DFT results

polar orthorhombic (Pca21) Hf0.5Zr0.5O2 with Ti on 18.8% of the cation sites, stress-free, one quasi-random Hf13Zr13Ti6O64 cell, single domain, axis 1 the long one and 3 along the polarization as counted from fluorite; r2SCAN+rVV10 (remark: not checked against measurements); elastic constant C11 220 GPa; elastic constant C22 358 GPa; elastic constant C33 347 GPa; elastic constant C23 94 GPa; elastic constant C13 28 GPa; elastic constant C12 65 GPa
pristine Mo(110), Cl atom (bonded to 3 Mo of the surface) of the adsorbed product of the step HfCl4 → HfCl3* + Cl*, at a coverage of 0.89/nm²; r2SCAN+rVV10 (remark: the product may have lower forms); minimum Cl–Mo bond distance to the substrate 2.51 angstrom; largest Cl(adsorbate)–Mo(surface) bond distance 2.56 angstrom; vertical position with respect to the top non-H surface atom prior to adsorption 1.9 angstrom
initially bare Al(110), after adsorbing 17.8 S per nm², removal of one surface atom as Al(g), 0.90 nm² cell; rev-vdW-DF2//r2SCAN+rVV10 (remark: not checked against measurements; a rebuilt layer, which a real surface needn't reach; an upper bound); minimum removal energy over the sites sampled, any ligands coming from the surface 4.06 eV
*SiH₂ → *SiH + *H on Mo₃Si(110) (Si-terminated); RPBE//rev-vdW-DF2 (remark: not checked against measurements); reaction energy with each species adsorbed separately 0.28 eV
fluorinated m-HfO₂(1̄11) slab with 18.3 F atoms per nm² of surface, N atom (bonded to 2 H and C, and to Hf of the surface; donating 2 H bonds to F) of intact adsorbed aniline, at a coverage of 0.76/nm²; r2SCAN on r2SCAN+rVV10 geometries (remark: the surface is metastable, as it has a lower form; a bond of the surface opens); ground-state q_Bader(N) -1.34 e; Bader charge of N with the core hole (hole charge included) -1.31 e; gain in QTAIM electron population of the adsorbate due to the core hole (exaggerates the charge transfer) 0.18
quartz (silicon(IV) oxide) (#154), sulfur-on-oxygen substitution neighboring the silicon vacancy, charge 0, atom: O with 1 S at 1.62 Å and 1 Si at 1.69 Å, 1.5 Å from the defect; DFT-r2SCAN; O Bader charge q (ground state) -1.37 e; O Bader charge variation ΔQ with respect to the perfect lattice 0.25 e
rutile-type TiO₂, coherent (111) epitaxy on RhO₂, no misfit relaxation, film symmetry C2/m; DFT-PBEsol (remark: not checked against measurements; its symmetry isn't settled); lowest Γ-point optical phonon frequency (24-atom cell, no LO-TO splitting) 9 cm-1; frequency of the highest zone-center optical mode (24 atoms per cell, no LO/TO splitting) 826 cm-1
added oxygen atom in amorphous Ta₂N, mean of the supercells, without zero-point correction; RPBE on rescaled r2SCAN geometries (remark: not checked against measurements; for H in metallic glasses such barriers are mostly above the measured ones; a learned potential made the glass); activation energy for permeation per atom relative to triplet O₂ gas -1.63 eV
gas-phase DEA channel BBr₃(thf) + e⁻ → Br⁻ + BBr₂(thf), thf: tetrahydrofuran; r2SCAN-D4//ωB97X-D3(BJ) (remark: not checked against measurements); thermodynamic threshold (T = 0 K) 0.65 eV
reaction Ru(MeCp)2(g) + 24 H2O(g) → Ru(s) + 12 CO2(g) + 31 H2(g); ωB97M-V with measured sublimation enthalpies (remark: this method missed its lab check); ΔH(298 K) of reaction 10.09 eV
amorphous In-Ga-Zn oxide (In:Ga:Zn = 1:3:6), O atom (bonded to 2 Ga and 1 Zn at 1.80 to 2.01 Å), defect-free, quenched sample 3; LAK on r2SCAN geometries (remark: such values missed their lab check; a learned potential made the glass; the sign means little, as η is near 1); C_Q(¹⁷O) 5.16 MHz
amorphous Si₂N₂O slab bearing NH₂ (1.7 nm⁻²), OH (3.4 nm⁻²) and NH (3.4 nm⁻²), full inhibitor layer of butanethiol (bound by BuSH + NH2* → C4H9S* + NH3), 1.18 nm² supercell, coverage of 1.7 molecules/nm²; r2SCAN+rVV10 (remark: this method missed its lab check on layers' densities and losses; another form might fill its gaps; one patch of a glass that a learned potential made; the slab has a lower form; this layer may not form); mean ΔE_rxn per molecule -0.26 eV; ΔE_rxn for re-adsorbing the most weakly bound molecule -0.22 eV